compound, system, method, remark, work function of the uncoated surface [eV]
clean Mo(110) single-crystal surface, "ordered monolayer of the phosphonic acid C12H27O3P (R-PO(OH)2 → RPO3* + H2, R = dodecyl), coverage 4.77 molecules nm⁻², 1 per surface cell", optB88-vdW on rev-vdW-DF2 geometries, not checked against measurements; noisy by about 0.05 eV, 4.85
clean Cu(100) single-crystal surface, "ordered monolayer of the carboxylic acid C11H5F17O2 (R-COOH → RCOO* + ½ H2, R = 1H,1H,2H,2H-perfluorodecyl), coverage 2.63 molecules nm⁻², 1 per surface cell", optB88-vdW on rev-vdW-DF2 geometries, not checked against measurements; noisy by about 0.05 eV, 4.85
clean Ru(0001) single-crystal surface, "ordered monolayer of the thiol C11H24S (R-SH → RS* + ½ H2, R = undecyl), coverage 5.29 molecules nm⁻², 1 per surface cell", optB88-vdW on rev-vdW-DF2 geometries, not checked against measurements; noisy by about 0.05 eV, 5.31
clean Au(111) single-crystal surface, "ordered monolayer of the thiol C12H26S (R-SH → RS* + ½ H2, R = dodecyl), coverage 5.49 molecules nm⁻², 2 per surface cell", rev-vdW-DF2, not checked against measurements; without the herringbone reconstruction, 5.47
clean Co(0001) single-crystal surface, "ordered monolayer of the carboxylic acid C13H26O2 (R-COOH → RCOO* + ½ H2, R = dodecyl), coverage 3.81 molecules nm⁻², 1 per surface cell", optB88-vdW on rev-vdW-DF2 geometries, not checked against measurements; noisy by about 0.05 eV, 5.23
clean W(110) single-crystal surface, "ordered monolayer of the carboxylic acid C13H10O2 (R-COOH → RCOO* + ½ H2, R = biphenyl-4-yl), coverage 3.54 molecules nm⁻², 1 per surface cell", r²SCAN+rVV10 on rev-vdW-DF2 geometries, not checked against measurements, 5.01